First-principles data

[r2SCAN] ammonia gallane in P3̄, trigonal: electric field gradient Vzz at the Ga site = 16.21 10²¹ V/m², EFG asymmetry parameter η at Ga = 0.00, ⁶⁹Ga NQR frequency = 33.51 MHz, nuclear quadrupole coupling constant (NQCC) of gallium-69 = 67.01 MHz